TASK gives oxygen interstitial near the heterointerface of an amorphous SiO₂ film on amorphous InGaZnO₄ (1.7 Å into the amorphous InGaZnO4 from interface 2, bonded to 1 O at charge +2, bonded to 1 Ga + 1 In + 1 Zn at charge -2) (remark: one site in one model; the glass itself may hold the carrier; the same calculation in HSE06 missed its lab check) a trap energy ET − EV for the +1/0 transition, with respect to the a-InGaZnO₄ valence band of 0.23 eV.